Calculated properties

Q: What does PBEsol+DMFT give for cubic ZrIrNiAl intermetallic in F-43m?
A: The largest screened d-shell local moment in the paramagnetic phase is 0.140 μ_B and the max. instantaneous d moment is 1.018 μ_B.

Task: estimate the PET-OMat-S (machine-learned potential) result for tetragonal Ru2PtNiAl4 intermetallic in P4/mmm.
Answer: volume 13.4 Å³ per atom

Task: estimate the r2SCAN+D3(BJ)-ATM result for tetragonal niobium telluride Nb2Te in P4/nmm.
Answer: formation energy -0.35 eV per atom

Task: estimate the DFT-r2SCAN result for Pd5Te2 in C2/m.
Answer: formation energy -0.28 eV per atom

Task: estimate the DFT-r2SCAN result for monoclinic Hf7TiMo2Ir6 intermetallic in C2.
Answer: formation energy -0.90 eV per atom

Task: estimate the DFT-PBEsol result for monoclinic Mg2Au intermetallic in C2/m.
Answer: electronic density of states near the Fermi level (within about 0.4 eV) 0.279 states/eV per atom

Q: What does DFT-HSE06 give for the (110) surface of BaMgGe in P213 (15.3 Å film)?
A: The CBM depth below vacuum is 2.12 eV.

Task: estimate the DFT (LDA) result for the (100) surface of BaNiGe in Pnma (11.7 Å film).
Answer: electronic density of states near the Fermi level (within about 0.2 eV) 0.785 states/eV per atom

Task: estimate the DFT (LDA) result for a neutral B interstitial in CaIn3 in P63/mmc (24-atom cell, Ca-rich) (remark: doubtful: it includes the strain energy of another functional's geometry).
Answer: E_form 1.87 eV

Task: estimate the DFT-PBEsol result for the (11-20) surface of LaYCu2Si2 in P-3m1 (8.3 Å film) (remark: doubtful: the cells may differ in a second way, such as a distortion that only some of them made, so their differences needn't come from the stated change).
Answer: surface energy per unit area 1.56 J/m2

Q: What does SevenNet-0 (machine-learned potential) give for a Cu substitutional on Co in rhombohedral Co2AuSn4 intermetallic in R-3m (site fraction 1/8)?
A: The energy of substitution is 0.14 eV.

Task: estimate the EAM (force field) result for rhombohedral Al2Mo4W intermetallic in R3m.
Answer: bulk modulus B_0 182 GPa